Task: estimate the harmonic transition-state theory on RPBE//rev-vdW-DF2 result for the reaction AlF* + H* → Al* + HF* on Al-terminated RuAl(100) (remark: a lower path, on which other bonds change too, may exist; a lower minimum lies just before the saddle).
Answer: log10 of the forward rate constant in s⁻¹ at 200 °C, per site at unit coverages -9.6, log10 of the forward rate constant in s⁻¹ at 300 °C, per site at unit coverages -5.6 and log10 of the forward rate constant in s⁻¹ at 400 °C, per site at unit coverages -2.7

Task: estimate the harmonic transition-state theory on rev-vdW-DF2 result for the surface reaction CH2OH(ads) → HCHO(ads) + H(ads) on ScSi(010) with mixed Sc/Si termination (c < a < b) (remark: this method missed its lab check on barriers).
Answer: log10 of the forward rate constant in s⁻¹ at 200 °C 7.1, log10 of the forward rate constant in s⁻¹ at 300 °C 8.0, log10 of the forward rate constant in s⁻¹ at 400 °C 8.6 and lg(k_rev/s⁻¹) at 300 °C, site-normalised, unit coverages 0.4

Q: What does harmonic transition-state theory on rev-vdW-DF2 give for the reaction SiHBr2* → SiBr2* + H* on Si-terminated tetragonal MoSi2(112) (remark: this method missed its lab check on barriers)?
A: The log10 of the forward rate constant in s⁻¹ at 200 °C is 6.8, the log10 of the forward rate constant in s⁻¹ at 300 °C is 7.8, the log10 of the forward rate constant in s⁻¹ at 400 °C is 8.5 and the lg(k_rev/s⁻¹) at 300 °C, site-normalised, unit coverages is 5.2.

Task: estimate the harmonic transition-state theory on RPBE//rev-vdW-DF2 result for the reaction BH* → B* + H* on Mo(110).
Answer: log10 of the forward rate constant in s⁻¹ at 200 °C 8.7, log10 of the forward rate constant in s⁻¹ at 300 °C 9.4, log10 of the forward rate constant in s⁻¹ at 400 °C 9.9 and lg(k_rev/s⁻¹) at 300 °C, site-normalised, unit coverages 9.5

Task: estimate the harmonic transition-state theory on r²SCAN+rVV10//rev-vdW-DF2 result for the reaction RhCl3* + H* → RhCl2* + HCl* on Rh(111) (remark: the same calculation in rev-vdW-DF2 missed its lab check on barriers; only an estimate, as no saddle converged; the slab's lower magnetic state isn't used).
Answer: log10 of the forward rate constant in s⁻¹ at 200 °C, per site at unit coverages -1.6, log10 of the forward rate constant in s⁻¹ at 300 °C, per site at unit coverages 1.1, log10 of the forward rate constant in s⁻¹ at 400 °C, per site at unit coverages 3.1 and lg(k_rev/s⁻¹) at 300 °C, site-normalised, unit coverages 11.5

Task: estimate the harmonic transition-state theory on r²SCAN+rVV10//rev-vdW-DF2 result for the reaction BH2OC(CF3)(CHC(CF3)(O))* → hfac* + BH2* on Ir(211) (hfac: hexafluoroacetylacetonate) (remark: the same calculation in rev-vdW-DF2 missed its lab check on barriers; a bond is so stretched that an adsorbate may be little more than its pieces; a lower path, on which other bonds change too, may exist; the barrier may be far too high, as the path may not begin at the reactant's lowest pose; further bonds break past the saddle).
Answer: log10 of the forward rate constant in s⁻¹ at 200 °C 4.4, log10 of the forward rate constant in s⁻¹ at 300 °C 5.9 and log10 of the forward rate constant in s⁻¹ at 400 °C 6.9

Q: What does harmonic transition-state theory on rev-vdW-DF2 give for the reaction SiH3I* → SiH3* + I* on Si-terminated C54-TiSi2(111) precovered with 15.4 Si per nm² (1.36 nm² cell) (remark: this method missed its lab check on clean surfaces' barriers; the surface itself rearranges; the layer is metastable)?
A: The log10 of the forward rate constant in s⁻¹ at 200 °C is 8.2, the log10 of the forward rate constant in s⁻¹ at 300 °C is 8.9, the log10 of the forward rate constant in s⁻¹ at 400 °C is 9.3 and the log10 of the reactive sticking probability at 300 °C is -2.6.

Q: What does harmonic transition-state theory on RPBE//rev-vdW-DF2 give for the decomposition of chemisorbed or physisorbed CH3CHO to surface-bound CH3CO and H on Al/Rh-terminated RhAl(110)?
A: The log10 of the forward rate constant in s⁻¹ at 200 °C is 10.7, the log10 of the forward rate constant in s⁻¹ at 300 °C is 11.2, the log10 of the forward rate constant in s⁻¹ at 400 °C is 11.6, the lg(k_rev/s⁻¹) at 300 °C, site-normalised, unit coverages is 4.0 and the log10 of the reactive sticking probability at 300 °C is -6.5.

Q: What does harmonic transition-state theory on RPBE//rev-vdW-DF2 give for the reaction Ru(cyclo[C(CHCH3)CHCHCHCH])(dmpd)* → Ru(dmpd)* + cyclo[C(CHCH3)CHCHCHCH]* on Ru(10-11) (dmpd: 2,4-dimethylpentadienyl) (remark: close to its periodic image, so may depend on the cell's size; the barrier may be too low, as DFT didn't follow the whole path; the saddle is mainly another motion than the bond's breaking)?
A: The log10 of the forward rate constant in s⁻¹ at 200 °C is 9.2, the log10 of the forward rate constant in s⁻¹ at 300 °C is 9.8 and the log10 of the forward rate constant in s⁻¹ at 400 °C is 10.2.

Task: estimate the harmonic transition-state theory on optB88-vdW//rev-vdW-DF2 result for the reaction Co(CO)3(NO)* → Co(CO)3* + NO* on Co(0001) (remark: the same calculation in rev-vdW-DF2 missed its lab check on barriers; a ligand is bound by another atom than usual; it probably has a faster way to split).
Answer: log10 of the forward rate constant in s⁻¹ at 200 °C 10.9, log10 of the forward rate constant in s⁻¹ at 300 °C 11.3, log10 of the forward rate constant in s⁻¹ at 400 °C 11.6 and lg(k_rev/s⁻¹) at 300 °C, site-normalised, unit coverages 8.3

Q: What does harmonic transition-state theory on RPBE//rev-vdW-DF2 give for the reaction Al(CH3CH(CH2)CH3)3* → Al(CH3CH(CH2)CH3)2* + CH3CH(CH2)CH3* on Al/Ni-terminated NiAl(110) precovered with 3.0 (Cp) per nm² (1.64 nm² cell) (remark: it may split as it lands; the barrier may be too high, as the path starts above the reactants' lowest state; the saddle has no imaginary mode on a rigid slab; may be too fast, as any rise to the separated fragments isn't counted; the reactant is unbound in this method, so this means little)?
A: The log10 of the forward rate constant in s⁻¹ at 200 °C is -21.6, the log10 of the forward rate constant in s⁻¹ at 300 °C is -16.0 and the log10 of the forward rate constant in s⁻¹ at 400 °C is -12.1.

Task: estimate the harmonic transition-state theory on rev-vdW-DF2 result for Ta(HI)NI3* → TaNI3* + HI* on the N-terminated ε-TaN(10-11) surface (remark: this method missed its lab check on barriers; the path may rise further; only an estimate, as no saddle converged).
Answer: log10 of the forward rate constant in s⁻¹ at 200 °C 12.2, log10 of the forward rate constant in s⁻¹ at 300 °C 12.2, log10 of the forward rate constant in s⁻¹ at 400 °C 12.2 and lg(k_rev/s⁻¹) at 300 °C, site-normalised, unit coverages -4.5

Task: estimate the harmonic transition-state theory on r²SCAN+rVV10//rev-vdW-DF2 result for the reaction CH4* → CH3* + H* on Al-terminated θ-CuAl2(001) precovered with 8.2 CH3 per nm² (1.46 nm² cell) (remark: the same calculation in rev-vdW-DF2 missed its lab check on clean surfaces' barriers; the surface itself rearranges).
Answer: log10 of the forward rate constant in s⁻¹ at 200 °C -14.4, log10 of the forward rate constant in s⁻¹ at 300 °C -10.3, log10 of the forward rate constant in s⁻¹ at 400 °C -7.4 and log10 of the unblocked reaction probability per gas-surface encounter at 300 °C (no blocking by the layer) -21.8

Task: estimate the harmonic transition-state theory on optB88-vdW//rev-vdW-DF2 result for the bond scission of adsorbed Al(C2H5)2(CH3) that gives Al(C2H5)2* and CH3* on the Al-terminated (110) surface of Al3Ta (remark: the same calculation in rev-vdW-DF2 missed its lab check on barriers; no saddle, as the path falls straight to the products).
Answer: log10 of the forward rate constant in s⁻¹ at 200 °C 12.9, log10 of the forward rate constant in s⁻¹ at 300 °C 13.0, log10 of the forward rate constant in s⁻¹ at 400 °C 13.0, lg(k_rev/s⁻¹) at 300 °C, site-normalised, unit coverages 11.7 and log10 of the reactive sticking probability at 300 °C 0.0

Task: estimate the harmonic transition-state theory on optB88-vdW//rev-vdW-DF2 result for the reaction Zr(N(CH3)2)2* → Zr(CH3NCH2)(N(CH3)2)* + H* on Si-terminated ZrSi2(021) (axes c < a < b) (remark: the same calculation in rev-vdW-DF2 missed its lab check on barriers; the barrier may be too low, as DFT didn't follow the whole path).
Answer: log10 of the forward rate constant in s⁻¹ at 200 °C 2.9, log10 of the forward rate constant in s⁻¹ at 300 °C 4.6, log10 of the forward rate constant in s⁻¹ at 400 °C 5.8 and lg(k_rev/s⁻¹) at 300 °C, site-normalised, unit coverages 2.4

Q: What does harmonic transition-state theory on RPBE//rev-vdW-DF2 give for the reaction Ti(C6H6)* → Ti(cyclo[CCHCHCHCHCH])* + H* on Al-terminated Al3Ti(110)?
A: The log10 of the forward rate constant in s⁻¹ at 200 °C is -6.0, the log10 of the forward rate constant in s⁻¹ at 300 °C is -2.8, the log10 of the forward rate constant in s⁻¹ at 400 °C is -0.5 and the lg(k_rev/s⁻¹) at 300 °C, site-normalised, unit coverages is 5.3.